Relaxed structures from a DFT study of interstitial H near the interface of Al2SiO5 on GaN(0001)

They can include metastable forms and reference structures, such as a clean host or a free molecule. Learned potentials proposed many of the starting structures, and made any amorphous part.

A periodic cell (Al60Ga150H9N150O152Si30, charge -1), relaxed in HSE06:
551
Lattice="11.037 11.47 0 -11.92 11.47 0 0.5053 -0.5656 23.5528" pbc="T T T"
N -10.485 10.137 0.048
N -8.334 12.397 0.034
N 3.144 12.397 0.039
N 0.469 1.664 0.064
N 2.695 3.966 0.097
N -3.404 5.551 0.083
N -1.197 7.846 0.074
N -4.243 8.603 0.052
N 7.234 8.604 0.052
N 0.993 10.137 0.051
N -2.1 10.871 0.082
N 9.379 10.872 0.08
N 0.025 13.133 0.066
N 2.252 15.434 0.1
N -3.847 17.023 0.082
N -1.639 19.317 0.073
Ga 3.635 7.537 0.542
Ga -3.463 12.197 0.496
Ga 8.016 12.196 0.499
Ga -6.536 12.966 0.497
Ga 4.942 12.966 0.502
Ga -4.348 15.203 0.549
Ga 3.194 19.007 0.539
Ga 1.418 5.299 0.636
Ga -1.606 6.005 0.622
Ga -4.786 6.823 0.631
Ga -5.631 9.833 0.564
Ga 5.846 9.833 0.568
Ga -8.661 10.557 0.595
Ga 2.816 10.557 0.601
Ga 7.132 15.202 0.551
Ga -7.411 15.987 0.587
Ga 4.067 15.985 0.587
Ga 0.977 16.769 0.638
Ga -2.049 17.477 0.621
Ga -5.228 18.295 0.631
Ga -0.793 3.003 0.651
Ga 0.584 8.332 0.665
Ga -2.545 9.081 0.728
Ga -11.813 11.381 0.721
Ga -0.335 11.381 0.723
Ga -9.677 13.664 0.695
Ga 1.799 13.663 0.698
Ga -1.237 14.472 0.651
Ga 0.143 19.803 0.663
Ga -2.987 20.553 0.727
N -3.879 3.738 2.518
N -7.861 7.561 2.533
N 3.616 7.563 2.537
N -5.631 9.881 2.528
N 5.848 9.882 2.532
N -3.45 12.159 2.479
N 8.029 12.159 2.479
N -6.522 12.916 2.476
N 4.957 12.915 2.482
N -4.321 15.21 2.516
N -0.789 2.98 2.594
N 1.427 5.296 2.584
N -1.653 6.039 2.575
N -4.755 6.808 2.585
N 0.562 8.333 2.595
N -2.533 9.1 2.642
N -8.72 10.618 2.554
N 2.758 10.618 2.56
N -11.824 11.379 2.634
N -0.347 11.378 2.639
N -9.626 13.663 2.615
N 1.851 13.661 2.62
N -1.231 14.449 2.595
N -7.408 15.969 2.555
N 4.071 15.966 2.556
N 0.986 16.764 2.586
N -2.095 17.509 2.574
N -5.197 18.281 2.585
N 0.121 19.802 2.592
N -2.974 20.571 2.639
Ga -2.567 2.466 3.179
Ga 2.752 3.998 3.197
Ga -0.335 4.766 3.218
Ga -3.433 5.523 3.187
Ga -6.533 6.288 3.175
Ga 4.947 6.29 3.176
Ga 1.886 7.062 3.238
Ga -1.205 7.816 3.237
Ga -4.324 8.592 3.209
Ga 7.158 8.595 3.211
Ga -7.398 9.339 3.177
Ga 4.082 9.34 3.182
Ga -10.473 10.116 3.237
Ga 1.004 10.115 3.241
Ga -2.13 10.898 3.228
Ga 9.351 10.899 3.228
Ga -5.206 11.657 3.171
Ga 6.277 11.657 3.175
Ga -8.274 12.395 3.196
Ga 3.206 12.395 3.202
Ga -3.011 13.937 3.176
Ga -6.086 14.698 3.165
Ga 5.394 14.698 3.168
Ga 2.311 15.466 3.198
Ga -0.777 16.237 3.217
Ga -3.875 16.995 3.185
Ga 1.445 18.531 3.233
Ga -1.648 19.287 3.233
Ga 0.53 1.701 3.252
Ga 0.086 13.17 3.254
N -2.552 2.46 5.132
N -3.428 5.522 5.142
N -6.529 6.288 5.132
N 4.951 6.293 5.132
N -7.403 9.348 5.137
N 4.077 9.352 5.144
N -5.199 11.652 5.13
N 6.286 11.652 5.135
N -8.285 12.401 5.148
N -2.995 13.932 5.13
N -6.084 14.699 5.122
N 5.397 14.698 5.125
N -3.871 16.994 5.14
N 0.543 1.697 5.19
N 2.748 3.991 5.151
N -0.332 4.759 5.159
N 1.873 7.063 5.18
N -1.209 7.828 5.18
N -4.32 8.592 5.159
N 7.163 8.596 5.16
N -10.486 10.118 5.178
N 0.991 10.121 5.186
N -2.114 10.89 5.171
N 9.369 10.892 5.167
N 3.196 12.4 5.158
N 0.098 13.164 5.197
N 2.306 15.456 5.154
N -0.775 16.228 5.16
N 1.434 18.527 5.173
N -1.654 19.297 5.174
Ga 0.1 -0.089 5.829
Ga 2.316 2.209 5.812
Ga -0.787 2.975 5.79
Ga -3.875 3.733 5.772
Ga 4.514 4.512 5.772
Ga 1.436 5.27 5.796
Ga -1.658 6.034 5.78
Ga -4.768 6.797 5.771
Ga 6.713 6.803 5.771
Ga -7.832 7.568 5.796
Ga 3.648 7.568 5.798
Ga 0.558 8.34 5.829
Ga -2.553 9.098 5.798
Ga 8.932 9.105 5.804
Ga -5.65 9.865 5.791
Ga 5.835 9.868 5.795
Ga -8.718 10.62 5.816
Ga 2.759 10.617 5.821
Ga -0.346 11.379 5.831
Ga -3.439 12.159 5.795
Ga 8.05 12.157 5.807
Ga -6.529 12.924 5.782
Ga 4.959 12.922 5.785
Ga 1.873 13.677 5.811
Ga -1.232 14.446 5.788
Ga -4.321 15.207 5.767
Ga 4.073 15.978 5.774
Ga 0.993 16.738 5.793
Ga -2.102 17.507 5.778
Ga 0.116 19.806 5.816
N -0.78 2.977 7.731
N -3.873 3.729 7.723
N 4.511 4.518 7.72
N 1.44 5.276 7.738
N -1.646 6.036 7.718
N -4.771 6.795 7.719
N 6.711 6.804 7.718
N -7.831 7.562 7.739
N 3.648 7.566 7.74
N -2.549 9.092 7.749
N -5.654 9.868 7.74
N 5.832 9.871 7.747
N -3.426 12.157 7.741
N -6.541 12.932 7.727
N 4.95 12.927 7.732
N -1.224 14.444 7.736
N -4.318 15.204 7.718
N 4.065 15.977 7.724
N 0.996 16.735 7.737
N -2.09 17.504 7.717
N 0.102 -0.094 7.776
N 2.315 2.208 7.77
N 0.567 8.356 7.779
N 8.942 9.104 7.752
N -8.723 10.618 7.768
N 2.749 10.614 7.781
N -0.355 11.373 7.792
N 8.069 12.153 7.753
N 1.866 13.669 7.778
N 0.126 19.807 7.753
Ga -3.423 5.53 8.311
Ga -5.209 11.666 8.345
Ga -3.869 17.006 8.31
Ga 0.534 1.696 8.398
Ga -2.533 2.47 8.385
Ga 2.76 4.005 8.393
Ga -0.321 4.755 8.358
Ga -6.534 6.28 8.4
Ga 4.952 6.287 8.401
Ga 1.892 7.056 8.388
Ga -1.206 7.82 8.365
Ga -4.328 8.581 8.363
Ga 7.169 8.588 8.367
Ga -7.416 9.332 8.434
Ga 4.075 9.329 8.427
Ga -10.485 10.12 8.447
Ga -2.133 10.867 8.423
Ga 6.292 11.664 8.362
Ga -8.288 12.391 8.424
Ga 3.205 12.389 8.407
Ga 0.082 13.165 8.39
Ga -2.987 13.943 8.373
Ga -6.099 14.719 8.36
Ga 5.386 14.715 8.366
Ga 2.314 15.47 8.389
Ga -0.768 16.228 8.355
Ga 1.449 18.522 8.381
Ga -1.643 19.294 8.36
Ga 0.991 10.136 8.468
Ga 9.384 10.876 8.463
N -3.401 5.543 10.235
N -3.848 17.019 10.236
N 0.522 1.721 10.329
N -2.523 2.493 10.343
N 2.762 4.023 10.348
N -0.304 4.76 10.302
N 1.897 7.059 10.318
N -1.176 7.809 10.301
N -4.343 8.57 10.3
N 7.164 8.579 10.303
N -5.214 11.699 10.264
N 6.291 11.694 10.287
N -2.974 13.959 10.332
N -6.101 14.74 10.303
N 5.376 14.731 10.312
N -0.755 16.218 10.305
N 1.461 18.497 10.311
N -1.613 19.27 10.295
N -6.537 6.254 10.356
N 4.952 6.276 10.357
N -7.419 9.305 10.38
N 4.073 9.305 10.376
N -10.484 10.096 10.395
N -2.173 10.859 10.401
N 9.381 10.877 10.428
N -8.286 12.39 10.395
N 3.2 12.383 10.372
N 0.06 13.16 10.354
N 2.301 15.463 10.356
N 0.976 10.171 10.478
Ga -2.09 17.509 10.848
Ga 2.289 2.222 10.929
Ga -3.873 3.787 10.857
Ga -1.641 6.029 10.859
Ga -4.758 6.774 10.882
Ga 6.73 6.794 10.897
Ga 0.578 8.321 10.937
Ga -5.654 9.887 10.899
Ga 5.856 9.883 10.896
Ga -6.522 12.941 10.935
Ga 4.967 12.93 10.937
Ga 1.847 13.666 10.88
Ga -4.323 15.266 10.851
Ga 0.148 19.773 10.916
Ga -0.761 2.997 10.975
Ga 4.512 4.522 11.039
Ga 1.442 5.296 10.952
Ga -2.576 9.017 10.996
Ga 8.944 9.051 11.005
Ga -0.437 11.404 11.041
Ga -3.489 12.183 10.96
Ga 8.045 12.179 10.989
Ga -1.224 14.472 10.971
Ga 4.058 15.973 11.041
Ga 0.992 16.757 10.952
Ga -7.843 7.527 11.102
Ga 3.64 7.529 11.105
Ga -8.724 10.599 11.143
Ga 2.814 10.593 11.105
Ga 0.157 -0.043 11.18
H -10.403 11.742 12.289
H -2.451 8.665 12.484
H -2.901 20.131 12.488
O 5.933 10.249 12.632
O -5.43 10.364 12.6
O -3.94 3.841 12.705
O -1.676 5.632 12.702
O -4.619 6.413 12.669
O 0.94 8.202 12.746
O 1.77 13.563 12.743
O -4.335 15.311 12.699
O -2.129 17.146 12.696
O -5.08 17.894 12.689
O 0.507 19.64 12.744
O 2.28 2.396 12.78
O -3.569 12.566 12.83
O 7.763 12.553 12.838
O -6.449 13.313 12.789
O 4.955 13.299 12.794
O -0.34 3.122 12.851
O 4.263 4.229 12.92
O 1.187 5.469 12.85
O 3.555 7.107 12.886
O -8.141 10.326 12.883
O 3.254 10.497 12.884
O -0.84 11.845 12.897
O 10.39 11.897 12.933
O -0.83 14.628 12.88
O 3.697 15.637 12.913
O 0.735 16.913 12.853
O 3.114 18.523 12.873
Al 0.676 1.642 13.406
Al -4.801 13.748 13.411
Al 6.596 13.759 13.416
Al -0.31 4.779 13.468
Al -3.279 5.422 13.503
Al 0.157 13.249 13.512
Al -0.789 16.303 13.482
Al -3.728 16.919 13.501
Al 3.386 13.721 13.608
Al -8.04 13.76 13.588
Al 2.161 6.646 13.786
Al 1.696 18.126 13.769
Al -2.42 11.659 13.88
Al 8.936 11.718 13.928
O -3.326 10.094 14.013
O 8.09 10.103 14.029
Si -5.013 10.081 14.089
Si 6.412 10.061 14.116
Si 0.546 8.81 14.183
Si 0.105 20.279 14.174
Al -5.119 7.042 14.264
Al 6.369 7.059 14.303
Si -8.602 10.78 14.338
Si 2.839 10.819 14.386
Si 3.823 16.247 14.438
Si 4.318 4.787 14.455
O -0.985 8.857 14.499
O -10.124 10.166 14.463
O 1.317 10.197 14.461
O -8.463 12.354 14.539
O -1.426 20.346 14.481
O -3.349 7.031 14.614
O -5.523 8.649 14.601
O -3.779 18.531 14.616
O 5.932 8.643 14.699
O 2.971 12.389 14.672
Al 8.832 8.667 14.848
O 5.106 17.081 14.826
O -2.745 4.477 14.892
O 5.583 5.626 14.888
Al -2.648 8.629 14.85
O -3.181 15.972 14.881
O 0.775 1.636 15.107
O 2.974 5.52 15.096
O 1.158 7.527 15.068
O -4.798 13.871 15.087
O 6.602 13.898 15.088
O -7.804 14.737 15.134
O 3.629 14.737 15.136
O 2.5 16.991 15.097
O 0.7 18.991 15.067
O -0.286 5.23 15.25
O -5.422 11.178 15.169
O 5.991 11.195 15.154
O 0.317 13.188 15.187
O -0.735 16.711 15.261
O -2.204 12.22 15.462
O 9.173 12.252 15.514
O -7.915 10.309 15.824
O 3.531 10.299 15.842
Si -1.71 4.756 16.017
Si -2.163 16.234 16.026
Al 0.098 6.751 16.419
O -2.872 9.225 16.421
O 8.641 9.257 16.43
Al -0.342 18.227 16.427
Al 1.061 0.815 16.524
Al -6.321 11.101 16.632
Al 5.151 11.109 16.649
Al 0.616 12.294 16.568
Si -5.252 13.907 16.576
Si 6.199 13.92 16.59
Al -8.299 13.888 16.734
Al 3.161 13.874 16.74
O -6.619 12.991 16.827
O -1.828 14.841 16.843
O -1.371 3.377 16.859
O 1.776 3.504 16.924
Al 2.781 5.047 16.945
O -1.771 6.114 16.944
O -10.704 10.581 16.885
O 0.761 10.583 16.889
O 4.839 12.996 16.853
O 1.32 14.978 16.943
Al -2.44 12.827 17.005
Al 9.027 12.874 17.05
Al 2.329 16.512 16.952
O -2.22 17.585 16.958
O -5.332 15.352 17.231
O 6.126 15.368 17.241
O -9.23 12.456 17.253
O 2.231 12.455 17.316
O 1.466 6.177 17.408
O -0.305 8.144 17.399
Al -8.825 10.644 17.363
Al 2.646 10.644 17.394
O 1.024 17.651 17.415
O -0.745 19.617 17.408
O -4.149 13.084 17.537
O 7.302 13.1 17.548
Al 0.247 3.236 17.675
O 3.891 6.613 17.7
Al -0.218 14.71 17.671
O 3.453 18.08 17.697
O 3.992 3.888 17.753
O -4.765 6.775 17.764
O 6.713 6.772 17.761
Si -3.337 9.694 17.835
Si 8.149 9.717 17.839
O -4.945 10.126 17.777
O 6.536 10.145 17.773
O 3.535 15.351 17.76
O -0.161 1.392 17.861
O -0.627 12.86 17.87
Si 0.393 9.421 17.974
Si -0.038 20.894 17.972
Al -3.036 6.73 18.224
O -9.443 9.054 18.186
O 2.024 9.055 18.195
O -7.272 10.805 18.2
O 4.205 10.799 18.212
O -2.556 11.185 18.23
Al -3.482 18.211 18.231
O 8.915 11.207 18.263
Al 2.407 7.319 18.446
Al 1.972 18.792 18.447
Si -6.162 6.893 18.535
Si 5.317 6.895 18.533
Al -6.375 15.549 18.601
Al 5.085 15.546 18.612
O -3.022 8.437 18.819
O 8.444 8.451 18.819
O -0.141 4.086 19.139
O -0.603 15.565 19.131
Al -6.049 10.056 19.21
Al 5.438 10.057 19.215
O -0.238 10.195 19.207
Al -1.172 11.62 19.245
Al 10.323 11.63 19.242
O -0.669 21.671 19.203
O -2.619 5.306 19.262
O -6.518 8.299 19.284
O 4.968 8.301 19.282
O -3.075 16.786 19.274
O -2.304 2.536 19.429
Al -4.385 13.205 19.396
Al 7.092 13.207 19.401
O -2.759 14.017 19.459
Si -1.692 4.078 19.64
O 5.365 5.581 19.559
O 4.919 17.051 19.564
O -5.729 14.29 19.65
O 5.748 14.293 19.66
Si -2.146 15.56 19.651
O -4.826 11.559 19.982
O 6.64 11.563 19.993
O 2.067 6.955 20.052
O 1.629 18.426 20.052
O -0.782 0.907 20.898
O -1.232 12.374 20.897
O -6.134 10.021 21.073
O 5.344 10.016 21.079
O 1.425 2.569 21.323
O -1.336 3.807 21.272
O 2.323 4.728 21.324
O -2.089 7.301 21.317
O -3.45 9.842 21.349
O -10.176 11.095 21.314
O 1.298 11.094 21.315
O -4.255 13.462 21.348
O 7.237 13.474 21.341
O 0.978 14.039 21.326
O -1.777 15.285 21.28
O 1.879 16.197 21.327
O -2.53 18.775 21.316
O -5.131 7.492 21.357
O 6.347 7.491 21.359
O -8.557 9.037 21.375
O 2.92 9.035 21.378
O 8.026 9.844 21.352
O -7.311 14.094 21.425
O 4.167 14.101 21.43
Al -2.031 2.143 21.536
Al -5.821 5.875 21.519
Al 5.658 5.873 21.517
O 0.295 6.029 21.486
Si 2.407 6.358 21.502
O 4.043 6.679 21.514
Al -6.874 8.434 21.532
Al 4.603 8.433 21.538
O 0.23 8.646 21.468
Si -4.729 10.793 21.477
Si 6.745 10.792 21.484
Al -2.481 13.619 21.527
Si -5.68 14.41 21.519
Si 5.801 14.415 21.518
O -5.231 15.953 21.509
O 6.252 15.958 21.512
O -0.147 17.501 21.486
Si 1.966 17.828 21.503
O 3.601 18.15 21.517
O -0.21 20.118 21.465
Al 0.468 4.232 21.592
Al 0.025 15.704 21.6
Al -3.553 8.129 21.706
Al 7.924 8.131 21.707
Al 0.836 0.992 21.763
Al 3.052 3.211 21.807
Si -9.961 9.59 21.828
Si 1.516 9.59 21.831
Al 0.388 12.461 21.762
Al 2.607 14.68 21.809
Si -0.605 7.315 21.873
Si -1.046 18.787 21.872
H -2.94 4.999 22.617
H -1.59 10.225 22.618
H 9.888 10.227 22.616
H -7.881 11.834 22.569
H 3.597 11.833 22.574
H -3.382 16.472 22.617
N -4.744 11.127 23.25
N 6.733 11.129 23.255
N -2.009 1.932 23.431
N 2.312 6.525 23.378
N -2.453 13.404 23.427
N -5.605 14.162 23.422
N 5.876 14.161 23.421
N 1.87 17.995 23.378
N 0.211 4.171 23.524
N -6.008 5.716 23.539
N 5.471 5.717 23.539
N -6.85 8.741 23.498
N 4.627 8.741 23.503
N -0.23 15.642 23.528
